First-principles data

With PET-OMat-S (machine-learned potential), we obtain for a Cu dopant on a Mn site (Cu(Mn)) in cubic Mn4MoTi in F-43m, No. 216 (1-in-16 replacement) an energy of substitution of 0.58 eV.
With GGA-PBEsol, we obtain for a Mg dopant on a Ca site (Mg(Ca)) in orthorhombic Cu2CaO3 in Pmmn, No. 59 (1-in-8 replacement) an energy of substitution of 0.95 eV.
With rev-vdW-DF2, we obtain for tetragonal RuW4Ta5(110) in P4/mmm, No. 123 (4.5 Å thick film) a calculated electronic band gap of 0.00 eV.
With r²SCAN, we obtain for monoclinic BiTa10Sb in C2/m, No. 12 a mean Bi–neighbor distance (14 nearest neighbors) of 3.106 Å and a mean Sb–neighbor distance (14 nearest neighbors) of 3.098 Å.
With PBEsol+DMFT, we obtain for hexagonal Mn3Sn in P63/mmc a largest persistent d-electron local moment in the paramagnet of 3.479 μB and a largest instantaneous d-shell moment m_inst of 3.639 μB.
Calculations on tetragonal Zn2Mg2Sr in I4/mmm, No. 139 with HSE yield a density of states N(E) averaged over approximately E_F ± 0.2 eV of 0.519 states/eV per atom.
With HSE, we obtain for a neutral missing Hf atom (v(Hf)) (next to 3 C and 3 N) in monoclinic ordered Hf1.5Zr0.5CN in C2/m, No. 12 (pure-element reservoirs, 32-atom supercell) (remark: doubtful: it includes the strain energy of another functional's geometry) a defect formation enthalpy ΔH_f of 5.23 eV.
Calculations on a neutral Te vacancy (site 2 of 7) in HfZr3SeTe7 in Pm (24-atom cell, from the pure elements) with SCAN+rVV10 (remark: doubtful: it includes the strain energy of another functional's geometry) yield a defect formation enthalpy ΔH_f of 3.12 eV.
Calculations on Cu substituting for Ni in MgNiO2 in Pmmm (1 in 8) with r²SCAN yield a calculated largest spacing between adjacent energy levels near the Fermi level of 0.931 eV and a calculated occupied-unoccupied gap of 0.088 eV.
With GGA-PBEsol, we obtain for orthorhombic SnGeCSi5 in P222, No. 16 a compression modulus of 94 GPa.
With PET-OMat-S (machine-learned potential), we obtain for monoclinic Ni4Pt3CoFe in Cm, No. 8 an isotropic shear modulus μ (Hill approximation) of 88.20 GPa, a Young's modulus (Voigt–Reuss–Hill average) of 212.3 GPa, an ω_max(Γ) of the simulation cell of 239.8 cm⁻¹, a mixing energy relative to Co2Pt3Ni4 and Fe2Pt3Ni4 in the C2/m structure of -5.583 meV/atom, a ν_VRH of 0.204 and a longitudinal sound velocity v_l (polycrystalline) of 4.168 km/s.
With r²SCAN, we obtain for neutral interstitial O (O(i)) in monoclinic NbCrSr2O6 in C2/m, No. 12 (pure-element reservoirs, 30-atom supercell) (remark: not the ground state) a defect formation enthalpy ΔH_f of 1.68 eV.